First-principles data

Within PBEsol, cubic ordered Cd0.5Zn0.5In2O4 (space group F-43m, No. 216) is found to have a polycrystalline Poisson's ratio ν (Hill average) of 0.344, an isotropic aggregate VP of 5.587 km/s, a polycrystalline shear wave velocity of 2.728 km/s and a Debye characteristic temperature from elastic data of 384.4 K. Within PBE, rhombohedral AlLiO2 (space group R3m, No. 160) (remark: without LO-TO splitting) is found to have a maximum zone-center phonon frequency (no LO-TO splitting) of 751 cm^-1. LaRhSn3 (space group I4mm) was studied in rev-vdW-DF2, where its N(E) within ~0.2 eV of EF equals 0.364 states/eV per atom. tetragonal Al6MoNb (space group P4/mmm, No. 123) (at 16 GPa) was studied in LDA, where its N(E) within ~0.2 eV of EF equals 0.442 states/eV per atom. Within rVV10, rhombohedral GeSbScTe4 (space group R3m, No. 160) (-2% (0001) biaxial strain) (remark: doubtful) is found to have a N(E) within ~0.2 eV of EF of 0.067 states/eV per atom. orthorhombic CN2V2W (space group Amm2, No. 38) (+3% (001) biaxial strain) was studied in PBEsol, where its volume equals 9.5 Å3/atom. monoclinic ordered Mg0.25Cd0.5Zn0.25O (space group Pm, No. 6) (+1% strain applied along the [001] axis) was studied in HSE06@PBE, where its computed minimum direct energy gap equals 2.000 eV. Within LDA, tetragonal O4TiW (space group I-4m2, No. 119) is found to have a computed band-gap energy of 0.00 eV. Hf2ZrTiN4 (space group Pmm2) (+2% biaxial strain in the (001) plane) was studied in PBE, where its largest N–ligand distance in the first coordination shell equals 2.314 Å and its perpendicular strain ε⊥ along the (001) normal equals -1.315 %. trigonal Cd2OTe (space group P3m1, No. 156) (at 2 GPa) was studied in MS2, where its N(E) within ~0.2 eV of EF equals 0.244 states/eV per atom. Within PET-MAD-S 1.6 (machine-learned potential), Ga2AlAs3 (space group P3m1) (+2.4% biaxial strain in the (0001) plane) is found to have an E(ε) − E(0) of 12.49 meV/atom and a mean in-plane stress σ∥ (positive = tensile) of 3.484 GPa. Within PBEsol, Zn4Ga2O7 (space group P63/mmc) (+0.75% uniaxial strain along [11-20]) is found to have a unit-cell edge length a of 3.195 Å, a unit-cell parameter c of 32.89 Å, a density ρ of 5.822 g/cm³, a mean nearest-neighbor separation of 1.957 Å, a d_min(Ga–first shell) of 1.849 Å and a largest Ga–ligand distance in the first coordination shell of 2.086 Å. Within HSE06, Ba2ScNbO6 (space group P4/mmm) (+3% uniaxial strain along [110], other dimensions held) is found to have a computed minimum direct energy gap of 1.795 eV. Within PBEsol, KCuTiN2 (space group P-4m2) (+1% biaxial strain in the (001) plane) (remark: without LO-TO splitting) is found to have a maximum zone-center phonon frequency (no LO-TO splitting) of 530 cm^-1. Within PET-OMat-S+D3(BJ) (machine-learned potential), trigonal As3Ga5InSb3 (space group P3m1, No. 156) (remark: without LO-TO splitting) is found to have a maximum zone-center phonon frequency (no LO-TO splitting) of 254 cm^-1. A sheet of CdF2 (ε_biax = +1% in plane) was studied in r2SCAN (remark: doubtful), where its hole effective mass (harmonic mean over directions) equals 1.819 m_0. LiYSeTe (space group P3m1) was studied in HSE06, where its computed minimum direct energy gap equals 2.676 eV. Within vdW-DF-cx, SnNbMoSe6 (space group P3m1) (at 8 GPa) is found to have a volume of 20.1 Å3/atom. NbMoSe4 (space group Cm) (+0.75% uniaxial strain along [100]) was studied in r2SCAN+D3(BJ), where its unit-cell edge length a equals 12.90 Å, its b equals 3.387 Å, its unit-cell parameter c equals 5.870 Å, its density ρ equals 6.618 g/cm³, its mean nearest-neighbor separation equals 2.546 Å and its d_min(Nb–first shell) equals 2.569 Å. Within LDA, orthorhombic O5Ta2 (space group Cmmm, No. 65) is found to have a computed band-gap energy of 1.91 eV. As measured, O5Ta2 (phase not stated) has a band gap of 4.0 eV (approximate). orthorhombic HfPdSi (space group Pnma, No. 62) was studied in PBE, where its wavenumber of the lowest-lying optical phonon at the Brillouin zone centre (negative if imaginary) equals 91.79 cm^-1. Within EAM (force field), TiCoAgAl (space group P4mm) (remark: doubtful: it relaxed to a cell whose proportions differ from the given one's by over 8%) is found to have a shear modulus (VRH average) of 37.24 GPa, a Hill Young's modulus EH of 100.2 GPa, a second-order elastic constant C11 of 181.8 GPa, a second-order elastic constant C12 of 62.21 GPa, a second-order elastic constant C13 of 92.29 GPa and a second-order elastic constant C33 of 122.7 GPa. cubic Li2NaSb (space group Fm-3m, No. 225) was studied in PBE+D4, where its volume equals 19.4 Å3/atom. cubic As4Sn3 (space group P-43m, No. 215) was studied in PBEsol, where its volume equals 27.5 Å3/atom.